Calculated properties

intermetallic SrCa2Pd2 (space group P4/mbm); r²SCAN; width of the hyperbolic region 0.00 eV; avg. Im ε_inter for λ from 800 to 2500 nm 36
intermetallic CaPdCd2 (space group Pnma); r²SCAN; width of the hyperbolic region 0.00 eV; avg. Im ε_inter for λ from 800 to 2500 nm 37
intermetallic Ca3Pd8Au (space group R3m); r²SCAN; width of the hyperbolic region 0.00 eV; avg. Im ε_inter for λ from 800 to 2500 nm 42
ScMgPd14 (space group P4/mmm); r²SCAN; width of the hyperbolic region 0.00 eV; avg. Im ε_inter for λ from 800 to 2500 nm 49
ordered SrIn3.5Ga0.5 (space group P-4m2); r²SCAN; width of the hyperbolic region 0.26 eV; avg. Im ε_inter for λ from 800 to 2500 nm 28
intermetallic AgAl6 (space group R-3); r²SCAN; width of the hyperbolic region 0.00 eV; avg. Im ε_inter for λ from 800 to 2500 nm 86
intermetallic Au2InSn (space group Pmmn); r²SCAN; width of the hyperbolic region 0.00 eV; avg. Im ε_inter for λ from 800 to 2500 nm 51
BiPt4Te8 (bismuth platinum telluride) (space group R-3m); r2SCAN+rVV10; width of the hyperbolic region 0.00 eV; avg. Im ε_inter for λ from 800 to 2500 nm 30
intermetallic SrLaIn6 (space group P4/mmm); r²SCAN; width of the hyperbolic region 0.00 eV; avg. Im ε_inter for λ from 800 to 2500 nm 52
LuTe3 (lutetium telluride) (space group Cmcm); r2SCAN+rVV10; width of the hyperbolic region 2.01 eV; avg. Im ε_inter for λ from 800 to 2500 nm 17
Mg9In4 (space group I4/m); r²SCAN; width of the hyperbolic region 0.00 eV; avg. Im ε_inter for λ from 800 to 2500 nm 70
HfNi2B2 (hafnium nickel boride) (space group I4/mmm); r²SCAN; width of the hyperbolic region 0.00 eV; avg. Im ε_inter for λ from 800 to 2500 nm 45